monoclinic TiHfMoSi6 [P2, no. 3] was studied in r2SCAN+SOC, where its ΔEf equals -0.47 eV per atom.